- trigonal NiCuBi2(10-11) (space group No. 164), no spin: r2SCAN workfunction 4.33 eV
- orthorhombic TaTe5(021) (space group No. 63): vdW-DF-cx workfunction 4.50 eV
- orthorhombic Mn3Fe(013) (space group No. 47): r2SCAN workfunction 4.11 eV
- rhombohedral Hf2AuAl3(11-23) (space group No. 166): r2SCAN workfunction 4.17 eV